Simulation summary

SevenNet-l3i5 (machine-learned potential) gives Pb2ZrHfO6 in R3m a volume of 15 Å³ per atom.
rigid-ion Morse (force field) predicts that Sn2GeSiO8 in Cmm2 has a volume of 10 Å³ per atom.
DFT (LDA) gives SnZnSeTe in R3m a volume of 28 Å³ per atom.
DFT (LDA) predicts that ordered InAs0.75Sb0.25 in No. 8 has a volume of 29 Å³ per atom.
AM05 gives WMoN in No. 160 (pressurized to 6 GPa) a volume of 12 Å³ per atom.
PET-OMat-S (machine-learned potential) gives GeAs2S2Te2 in No. 119 a volume of 24 Å³ per atom.
SevenNet-l3i5 (machine-learned potential) predicts that K2LiOs2O6 in No. 148 has a volume of 14 Å³ per atom.
DFT-PBEsol gives ZrTaNb4N6 in C2/m (at 5 GPa) a volume of 11 Å³ per atom.